First-principles data

Q: What does rev-vdW-DF2 with spin-orbit coupling give for a 4-layer stack of BN in Ab Bc Ca Ab stacking (sites labeled bottom to top, uppercase for anions, carriers induced equally by top and bottom gates, Fermi-Dirac occupations at 300 K, frozen geometry, potential in the vacuum above minus that below, each extrapolated to midway between the highest and lowest atoms) (remark: the same calculation in r2SCAN+rVV10 missed its lab check)?
A: The electrostatic potential step Δφ at a 2D hole density of 3×10¹³ cm⁻² is 21.1 mV, the electrostatic potential step Δφ at a 2D hole density of 1×10¹³ cm⁻² is 145.7 mV, the electrostatic potential step Δφ at a 2D hole density of 0.3×10¹³ cm⁻² is 325.7 mV and the ΔV (undoped) is 415.6 mV.

Q: What does DFT-LDA give for a bilayer of WSSe (S-W-Se from the bottom) on WSSe (Se-W-S from the bottom) in AbA BcB stacking (sites lettered from the bottom, anions in capitals, doped by two symmetric gates, carriers at 300 K, atoms held fixed, steps are vacuum above minus below, each extrapolated to the plane midway between the outermost atoms) (remark: the same calculation in r2SCAN+rVV10 missed its lab check)?
A: The electrostatic potential step Δφ at a 2D hole density of 3×10¹³ cm⁻² is -83.2 mV, the electrostatic potential step Δφ at a 2D hole density of 1×10¹³ cm⁻² is -91.3 mV, the electrostatic potential step Δφ at a 2D hole density of 0.3×10¹³ cm⁻² is -94.3 mV, the ΔV (undoped) is -95.6 mV, the potential step at an electron density of 0.3×10¹³ cm⁻² is -88.1 mV and the potential step at an electron density of 1×10¹³ cm⁻² is -73.0 mV.

Task: estimate the r2SCAN+rVV10 result for few-layer WS2 (N = 4, stacking order AbA BcB AbA BcB) (sites labeled bottom to top, uppercase for anions, carriers induced equally by top and bottom gates, Fermi-Dirac occupations at 300 K, frozen geometry, potential in the vacuum above minus that below, each extrapolated to midway between the highest and lowest atoms) (remark: this method missed its lab check).
Answer: electrostatic potential step Δφ at a 2D hole density of 3×10¹³ cm⁻² -46.4 mV, electrostatic potential step Δφ at a 2D hole density of 1×10¹³ cm⁻² -56.8 mV, electrostatic potential step Δφ at a 2D hole density of 0.3×10¹³ cm⁻² -55.4 mV, ΔV (undoped) -53.1 mV, potential step at an electron density of 0.3×10¹³ cm⁻² -48.6 mV and potential step at an electron density of 1×10¹³ cm⁻² -32.8 mV